DFT results

According to r2SCAN meta-GGA, Al(OH)3 (P212121) has a mean Bader basin volume V_Bader of Al of 3.2 Å³, a mean Bader basin volume V_Bader of O of 13.0 Å³ and a mean Bader basin volume V_Bader of H of 1.5 Å³.
At the r2SCAN+U level, CoIrO6Sr (#149) shows a mean Bader basin volume V_Bader of Sr of 17.5 Å³, a mean Bader basin volume V_Bader of Co of 7.0 Å³, a mean Bader basin volume V_Bader of Ir of 10.4 Å³ and a mean Bader basin volume V_Bader of O of 13.8 Å³.
At the r2SCAN+U level, Cr2MnNa2O6 (#12) shows a mean Bader basin volume V_Bader of Na of 8.0 Å³, a mean Bader basin volume V_Bader of Mn of 6.7 Å³, a mean Bader basin volume V_Bader of Cr of 7.7 Å³ and a mean Bader basin volume V_Bader of O of 13.5 Å³.
At the r2SCAN+rVV10 level, C14H13N3O8 (P-1) shows a mean Bader basin volume V_Bader of C of 8.9 Å³, a mean Bader basin volume V_Bader of H of 3.7 Å³, a mean Bader basin volume V_Bader of O of 15.9 Å³ and a mean Bader basin volume V_Bader of N of 10.5 Å³.
At the r2SCAN meta-GGA level, YPd4Al3 (R-3m) shows a mean Bader basin volume V_Bader of Y of 15.6 Å³, a mean Bader basin volume V_Bader of Pd of 23.9 Å³ and a mean Bader basin volume V_Bader of Al of 7.4 Å³.
According to r2SCAN meta-GGA, Al7Au3Nd (#167) has a mean Bader basin volume V_Bader of Nd of 19.4 Å³, a mean Bader basin volume V_Bader of Au of 35.5 Å³ and a mean Bader basin volume V_Bader of Al of 10.6 Å³.
According to r2SCAN meta-GGA, O13Si3SrY4 (#173) has a mean Bader basin volume V_Bader of Sr of 15.2 Å³, a mean Bader basin volume V_Bader of Y of 12.6 Å³, a mean Bader basin volume V_Bader of Si of 2.7 Å³ and a mean Bader basin volume V_Bader of O of 14.5 Å³.
At the r2SCAN meta-GGA level, La2BiH3 (C2/m) shows a mean Bader basin volume V_Bader of La of 22.5 Å³, a mean Bader basin volume V_Bader of Bi of 42.7 Å³ and a mean Bader basin volume V_Bader of H of 9.5 Å³.
According to r2SCAN meta-GGA, PrMn6Sn6 (Immm) has a mean Bader basin volume V_Bader of Pr of 21.1 Å³, a mean Bader basin volume V_Bader of Mn of 14.7 Å³ and a mean Bader basin volume V_Bader of Sn of 25.2 Å³.
At the r2SCAN meta-GGA level, IrTiZn (#164) shows a mean Bader basin volume V_Bader of Ti of 9.1 Å³, a mean Bader basin volume V_Bader of Ir of 22.2 Å³ and a mean Bader basin volume V_Bader of Zn of 12.3 Å³.
At the r2SCAN+rVV10 level, C2H7N7O (#14) shows a mean Bader basin volume V_Bader of C of 4.2 Å³, a mean Bader basin volume V_Bader of H of 2.6 Å³, a mean Bader basin volume V_Bader of O of 15.2 Å³ and a mean Bader basin volume V_Bader of N of 14.1 Å³.
At the r2SCAN meta-GGA level, Ba3CaPt (#221) shows a mean Bader basin volume V_Bader of Ba of 39.9 Å³, a mean Bader basin volume V_Bader of Ca of 85.0 Å³ and a mean Bader basin volume V_Bader of Pt of 43.5 Å³.
At the r2SCAN meta-GGA level, BaNa2O4Ti (#121) shows a mean Bader basin volume V_Bader of Na of 8.5 Å³, a mean Bader basin volume V_Bader of Ba of 25.1 Å³, a mean Bader basin volume V_Bader of Ti of 8.3 Å³ and a mean Bader basin volume V_Bader of O of 17.7 Å³.
According to r2SCAN+rVV10, AuGaLa2Te5 (#36) has a mean Bader basin volume V_Bader of La of 23.3 Å³, a mean Bader basin volume V_Bader of Au of 25.6 Å³, a mean Bader basin volume V_Bader of Ga of 17.1 Å³ and a mean Bader basin volume V_Bader of Te of 37.8 Å³.
According to r2SCAN+rVV10, Ca3La3S8Y (#166) has a mean Bader basin volume V_Bader of Ca of 13.5 Å³, a mean Bader basin volume V_Bader of La of 22.0 Å³, a mean Bader basin volume V_Bader of Y of 14.4 Å³ and a mean Bader basin volume V_Bader of S of 32.2 Å³.
At the r2SCAN+U level, Rb2GaPuCl6 (P21/c) shows a mean Bader basin volume V_Bader of Rb of 29.3 Å³, a mean Bader basin volume V_Bader of Ga of 23.8 Å³, a mean Bader basin volume V_Bader of Pu of 20.4 Å³ and a mean Bader basin volume V_Bader of Cl of 36.3 Å³.
At the r2SCAN meta-GGA level, MnNi9Ta2 (#123) shows a mean Bader basin volume V_Bader of Ta of 12.3 Å³, a mean Bader basin volume V_Bader of Mn of 10.4 Å³ and a mean Bader basin volume V_Bader of Ni of 11.8 Å³.
According to r2SCAN meta-GGA, HfMg2Rh4Sn (#123) has a mean Bader basin volume V_Bader of Mg of 5.1 Å³, a mean Bader basin volume V_Bader of Hf of 12.8 Å³, a mean Bader basin volume V_Bader of Rh of 21.3 Å³ and a mean Bader basin volume V_Bader of Sn of 16.9 Å³.
According to r2SCAN+rVV10, Fe2FrTe3 (#63) has a mean Bader basin volume V_Bader of Fr of 42.8 Å³, a mean Bader basin volume V_Bader of Fe of 14.4 Å³ and a mean Bader basin volume V_Bader of Te of 43.0 Å³.
According to r2SCAN meta-GGA, BeCr2Se4 (#227) has a mean Bader basin volume V_Bader of Be of 2.6 Å³, a mean Bader basin volume V_Bader of Cr of 10.4 Å³ and a mean Bader basin volume V_Bader of Se of 27.7 Å³.
At the r2SCAN meta-GGA level, NbCoNi (Cmcm) shows a mean Bader basin volume V_Bader of Nb of 13.3 Å³, a mean Bader basin volume V_Bader of Co of 13.1 Å³ and a mean Bader basin volume V_Bader of Ni of 12.7 Å³.
At the r2SCAN+rVV10 level, GeTe6Ti (#12) shows a mean Bader basin volume V_Bader of Ti of 10.8 Å³, a mean Bader basin volume V_Bader of Ge of 19.1 Å³ and a mean Bader basin volume V_Bader of Te of 34.7 Å³.
According to r2SCAN meta-GGA, AgAu8Cu2 (#65) has a mean Bader basin volume V_Bader of Cu of 10.9 Å³, a mean Bader basin volume V_Bader of Ag of 14.8 Å³ and a mean Bader basin volume V_Bader of Au of 18.9 Å³.
At the r2SCAN+rVV10 level, Cl4CsRb2Tl (#10) shows a mean Bader basin volume V_Bader of Cs of 38.1 Å³, a mean Bader basin volume V_Bader of Rb of 28.8 Å³, a mean Bader basin volume V_Bader of Tl of 34.7 Å³ and a mean Bader basin volume V_Bader of Cl of 38.0 Å³.